Relaxed structures from a DFT study of F on O's site next to Ge on Zr's site in ZrO2 (P21/c); on the O site with 3 Zr at a mean 2.09 Å

They can include metastable forms, forms that only their symmetry keeps from distorting, and reference structures, such as a clean host or a free molecule. Many lattices were held, and may come from another functional. Learned potentials proposed many of the starting structures, and made any amorphous part.

A supercell with the defect (1 F, 1 Ge, 95 O and 47 Zr atoms, net moment 1 μB), relaxed in HSE06:
144
Lattice="-4.2917 -10.4497 -5.2508 4.2917 -10.4497 5.2508 -11.1685 5.2249 5.2802" pbc="T T T"
Zr -3.408 -10.26 -3.762
O -4.958 -9.124 -2.748
O -4.496 -6.581 -2.507
O -4.514 -11.796 -2.447
O -2.614 -14.775 -1.831
O -7.774 -9.554 -1.833
O -2.626 -9.561 -1.846
O -2.637 -4.316 -1.826
Zr -6.064 -10.668 -1.507
Zr -6.078 -5.481 -1.528
Zr -3.811 -13.289 -1.077
Zr -8.974 -8.064 -1.085
Zr -3.811 -8.071 -1.106
O -2.104 -17.379 -0.786
O -7.262 -12.158 -0.775
O -2.105 -12.166 -0.778
O -7.265 -6.952 -0.774
O -12.414 -6.925 -0.771
O -2.109 -6.94 -0.787
O -0.201 -19.595 -0.118
O -5.378 -14.413 -0.108
O -0.222 -14.393 -0.122
O -10.531 -9.173 -0.107
O -5.378 -9.183 -0.112
O -0.238 -9.177 -0.131
O -10.535 -3.954 -0.106
O -5.406 -3.969 -0.12
O -0.256 -3.964 -0.116
O -10.079 -6.494 0.143
O -4.929 -6.497 0.125
O -4.931 -11.723 0.156
O -3.046 -13.963 0.809
O -8.197 -8.746 0.807
O -3.046 -8.74 0.796
O -13.334 -3.531 0.814
O -8.207 -3.506 0.812
O -3.057 -3.512 0.774
Zr -1.319 -18.086 1.091
Zr -6.501 -12.841 1.122
Zr -1.339 -12.842 1.102
Zr -11.653 -7.621 1.118
Zr -6.487 -7.618 1.114
Zr -1.344 -7.608 1.102
Zr -11.647 -2.387 1.129
Zr -6.507 -2.38 1.128
Zr -1.294 -2.407 1.156
Zr -4.247 -15.459 1.545
Zr 0.916 -15.444 1.522
Zr -4.244 -10.232 1.539
Zr 0.875 -10.216 1.491
Zr -9.402 -5.008 1.545
Zr -4.24 -5.001 1.531
Zr 0.921 -4.996 1.515
Zr -4.231 0.214 1.532
Zr -9.395 -10.227 1.551
O -2.543 -16.587 1.844
O -2.524 -11.345 1.844
O -2.535 -6.118 1.841
O -7.7 -0.885 1.848
O -2.528 -0.91 1.823
O -7.69 -11.349 1.869
O -12.837 -6.129 1.864
O -7.694 -6.131 1.855
O -5.809 -14.326 2.521
O -0.678 -14.343 2.512
O -10.958 -9.114 2.527
O -5.807 -9.107 2.523
O -0.64 -9.111 2.505
O -10.963 -3.882 2.527
O -5.809 -3.878 2.511
O -0.651 -3.876 2.517
O -5.811 1.343 2.512
O -5.354 -6.569 2.747
O -5.358 -17.02 2.769
O -10.511 -11.811 2.763
O -5.356 -11.789 2.777
O -0.19 -11.805 2.758
O -10.508 -6.569 2.777
O -0.212 -6.562 2.758
O -10.521 -1.338 2.776
O -5.368 -1.336 2.76
O -8.643 -14.767 3.411
O -3.486 -14.787 3.434
O -3.472 -9.555 3.43
O -8.627 -9.543 3.449
O 1.696 -9.495 3.371
O -8.629 -4.317 3.429
O -3.476 -4.321 3.421
O -8.648 0.922 3.432
Zr -6.927 -15.891 3.746
Zr -1.769 -10.673 3.737
Zr -12.09 -5.448 3.738
Zr -6.919 -5.44 3.736
Zr -1.775 -5.448 3.739
Zr -6.941 -0.193 3.734
Zr -12.066 -10.669 3.753
Zr -6.919 -10.669 3.757
Zr -12.081 -0.214 3.761
Zr -9.82 -13.289 4.197
Zr -4.677 -13.284 4.169
Zr 0.386 -13.342 4.154
Zr -4.675 -8.056 4.16
Zr -9.817 -8.049 4.185
Zr 0.473 -8.03 4.17
Zr -9.838 -2.833 4.164
Zr -4.678 -2.828 4.166
Zr -9.882 2.459 4.175
O -8.121 -12.153 4.499
O -2.958 -12.169 4.472
F 2.135 -12.223 4.466
O -8.127 -6.91 4.512
O -2.958 -6.946 4.461
O -8.132 -1.698 4.472
O -1.084 -9.187 5.133
O -6.242 -3.95 5.146
O -6.244 -9.165 5.16
O -5.772 -6.487 5.346
O -10.935 -11.698 5.398
O -5.788 -11.712 5.401
O -0.628 -11.734 5.381
O -10.942 -6.486 5.406
O -0.63 -6.502 5.385
O -10.943 -1.271 5.405
O -5.795 -1.256 5.385
O -10.885 3.817 5.543
O 1.243 -8.735 6.038
O -9.069 -3.512 6.044
O -3.911 -3.504 6.049
O -9.069 -8.699 6.096
O -3.909 -8.727 6.053
O -9.041 1.683 6.056
Zr -7.365 -2.361 6.338
Zr -7.322 -7.594 6.394
Zr -2.198 -7.623 6.364
Zr -5.118 -10.206 6.812
Zr -5.092 -5.039 6.784
O -8.559 -11.343 7.116
O -3.36 -6.096 7.074
O -8.505 -6.043 7.147
O -8.555 -0.903 7.114
O -6.71 -9.11 7.791
O -6.736 -3.884 7.763
O -6.101 -6.604 7.924
Ge -7.843 -5.1 8.689
